DFT results

According to r2SCAN on r2SCAN+rVV10 geometries, a surface In atom (bonded to 5 O, and to Cl of the adsorbate; 1.2 Å below the adsorbate-free surface's top heavy atom) beside reacted TaCl5 (split into Cl4Ta (on In and O) and Cl (on Ga)) on a-InGaZnO4 functionalized with OH at 6.9 groups/nm² (coverage 0.86 per nm²) (remark: one small patch, and a learned potential made the glass; the surface is metastable, as it has a lower form; other products may be lower) has a ground-state Bader charge of In of 1.95 e and a Bader charge on core-ionised In, counting the hole's positive charge of 2.38 e. According to transition-state theory on ωB97M-V//r2SCAN+rVV10, the reaction O-[C4H12NSi]* + Ru(dmpd)2 → O-Ru(dmpd)* + [C4H12NSi]dmpd (Ru(dmpd)2 = bis(2,4-dimethylpentadienyl)ruthenium) at a full inhibitor layer of bis(dimethylamino)dimethylsilane (bound by SiMe2(NMe2)2 + H* → SiC4H12N* + C2H7N; 0.7 per nm²) on methylated amorphous SiO2 (a model of SiOCH), with 2.8 Si-CH3 and 1.4 OH per nm² (1.45 nm² cell, gas at 10 Pa) (remark: not checked against measurements; from a constrained structure, not a true saddle; one patch of a glass that a learned potential made; the final products' energy is unknown; the slab may have a lower form; with estimated vibrations) has a log10 of the net rate per site in s⁻¹ at 150 °C, ignoring competing reactions of -51.6, a log10 of the net rate per site in s⁻¹ at 250 °C, ignoring competing reactions of -41.9 and a log10 of the net rate per site in s⁻¹ at 350 °C, ignoring competing reactions of -35.3. According to PBE0-D3(BJ)/SMD//B3LYP-D4 with 12 explicit outer waters, the aqueous equilibrium [Cu(H2O)4]⁺ ⇌ [Cu(OH)(H2O)] + 2 H2O + H⁺ (remark: the same calculation in ωB97M-V/SMD missed its lab check; the method's mean absolute error on like measurements is 2.2 log units) has an ionisation constant pKa at 25 °C of 5.1. According to HSE06 hybrid DFT, silver replacing titanium in rutile titanium dioxide (net spin 1 μB at charge -2 and 0 μB at charge -3) (remark: depends on the cell's size; such values missed their lab check) has a Franck–Condon energy E_FC in final charge state -2, from the ground-state geometry of initial charge state -3 of 0.81 eV, a HR factor, q = -2, starting at the q = -3 geometry of 17, an energy of the effective phonon mode at charge -2, 1D configuration coordinate for the -2/-3 transition of 39 meV, a Franck–Condon energy E_FC in final charge state -3, from the ground-state geometry of initial charge state -2 of 0.84 eV, a HR factor, q = -3, starting at the q = -2 geometry of 19 and an energy of the effective phonon mode at charge -3, 1D configuration coordinate for the -2/-3 transition of 36 meV. At the r2SCAN meta-GGA level, a freestanding 1.14 nm thick membrane with (110) surface orientation, made of tetragonal WSi2 (tungsten disilicide) in I4/mmm (5 atomic layers) (remark: this method missed its lab check on elements' work functions) shows a WF of 4.25 eV. At the r2SCAN meta-GGA level, InP in F-43m (in biaxial tension in (110), equal strains in the plane, free along its normal) shows a minimum phonon frequency over q-points commensurate with a small supercell at a biaxial strain of 14% (excluding acoustic modes at Γ, imaginary given as negative) of 1.21 THz. At the r2SCAN+rVV10 level, the etch step *Hf + *NH2 + HF(g) + HF(g) → *Hf-F + HF(g) + NH3(g) (HF turning NH2 into NH3, with a second HF as the proton's relay) on aminated monoclinic-phase HfO2(001) whose surface holds 3.8 bridging NH2 and 3.8 bridging OH per nm² (1.06 nm² cell) (remark: not checked against measurements; the surface is metastable, as it has a lower form) shows a reaction energy from the separated reactants to the separated products of -0.30 eV and an overall reaction energy at the most favorable site found, separated reactants to separated products of -1.10 eV. According to RPBE//r2SCAN+rVV10, the reaction SiH3Cl(g) → SiH3* + Cl* (dissociative adsorption) at two neighbouring rebonded atoms at a step's foot (bare Si and bare Si) on otherwise hydrogen-covered silicon (001)-(2×1) surface with SB steps in the rebonded configuration (4.73 nm² cell) (remark: not checked against measurements) has an E_ads before reaction (negative = bound) of 0.15 eV and a reaction energy relative to the separated reactants of -2.06 eV. According to r2SCAN-D4//ωB97X-D3(BJ), the gas-phase ion-pair formation e⁻ + SiCl3(OPh) → SiCl2(OPh)⁺ + Cl⁻ + e⁻ (remark: not checked against measurements) has a reaction threshold energy from thermochemistry at 0 K of 8.45 eV. According to HISS, a substitutional nitrogen impurity (N_O) in an amorphous oxide of Ga and Zn in the atomic ratio 5:1 (at an O site originally bonded to Ga at 1.80 Å, Ga at 1.83 Å, Zn at 2.03 Å, Fermi level at the conduction band minimum, against ½N2 and ½O2) (remark: a learned potential made the glass; not checked against measurements, and a related check on crystals missed; one site in one model) has an energy of formation for charge state +1 of 6.98 eV and an energy of formation for charge state -1 of 3.27 eV. At the r2SCAN ΔSCF on r2SCAN+rVV10 geometries level, a Cl atom (in Cl2HSi; bonded to Si) of reacted SiHCl3 (split into Cl2HSi (on Ni and Si) and Cl (on Si)) on bare NiSi(010), in the setting Pnma, whose b is the shortest axis (coverage 0.89 per nm²) (remark: its lab check passed, but had no case like this; the thin slab distorts; the surface is metastable, as it has a lower form; other products may be lower) shows a Cl 2p3/2 core-electron binding energy (CEBE) from E_F on a scale anchored to one measured line of 199.52 eV. According to transition-state theory on r2SCAN+rVV10, the reaction OH* + BuSH → SBu* + H2O (BuSH = butanethiol) on native oxide of Co metal (wurtzite CoO(0001) model, 5.7 bridging OH groups per nm²) (1.40 nm² cell, gas at 10 Pa) (remark: this method missed its lab check on sticking probabilities; includes a rearrangement of the surface) has a log10 of the net rate per site in s⁻¹ at 150 °C, ignoring competing reactions of 4.4, a log10 of the net rate per site in s⁻¹ at 250 °C, ignoring competing reactions of 4.4, a log10 of the net rate per site in s⁻¹ at 350 °C, ignoring competing reactions of 4.3 and a log10 of the net rate per site in s⁻¹ at 450 °C, ignoring competing reactions of 4.3. At the HSE06 on r2SCAN geometries level, an O atom (bonded to 1 Ga and 3 Zn at 1.89 to 2.04 Å) in amorphous 2:1:1 indium-gallium-zinc oxide (defect-free, quenched sample 4) (remark: such values missed their lab check; a learned potential made the glass) shows a C_Q (e²qQ/h) of ¹⁷O of -3.10 MHz. At the RPBE//rev-vdW-DF2 level, the cleavage of Si(CH3)(OC(CH3)(CHC(CH3)(O))) adsorbed on Mo(110) into surface-bound SiOC(CH3)(CHC(CH3)(O)) and CH3 fragments shows an activation barrier relative to the adsorbed reactant of 1.51 eV. At the harmonic transition-state theory on optB88-vdW//rev-vdW-DF2 level, the dissociation of IrO(hfac)* into IrO* and hfac* on Ir(211) (hfac: hexafluoroacetylacetonate) (remark: the same calculation in rev-vdW-DF2 missed its lab check on barriers; the saddle is mainly another motion than the bond's breaking) shows a log10(k_f/s⁻¹) at 200 °C of 7.3, a log10(k_f/s⁻¹) at 300 °C of 8.3, a log10(k_f/s⁻¹) at 400 °C of 9.0 and a log10 of the reverse rate coefficient in s⁻¹ per surface site at 300 °C, for unit coverages of the reacting species of 2.6. According to harmonic transition-state theory on rev-vdW-DF2, the Langmuir–Hinshelwood step TiBr2* + H* → TiBr* + HBr* on the Al-terminated (110) face of γ-TiAl (remark: this method missed its lab check on barriers) has a log10 k_fwd (s⁻¹ per site, unit coverages) at 200 °C of -12.4, a log10 k_fwd (s⁻¹ per site, unit coverages) at 300 °C of -7.9, a log10 k_fwd (s⁻¹ per site, unit coverages) at 400 °C of -4.7 and a log10 of the reverse rate coefficient in s⁻¹ per surface site at 300 °C, for unit coverages of the reacting species of 12.1.